First-principles data

- IGZO (InGaZnO4) (space group R3m), +3% [0001] uniaxial strain: PBEsol V/N 11.8 Å3/atom
- MgInAlO4 (space group R3m), at a pressure of 4.5 GPa: PBE V/N 11.2 Å3/atom
- Sc2BiAlO6 (space group P-6m2): SevenNet-l3i5 (machine-learned potential) V/N 13.1 Å3/atom
- SnPbGe2 (space group P-4m2): PBE V/N 31.7 Å3/atom
- GeC3Si6 (space group Cm): PBEsol V/N 14.1 Å3/atom
- Mg3GaAs (space group Pm-3m): PBEsol V/N 24.6 Å3/atom
- NiPt (space group Pm-3m): SCAN V/N 12.6 Å3/atom
- Pb3Ge (space group C2/m): SevenNet-0 (machine-learned potential) V/N 29.3 Å3/atom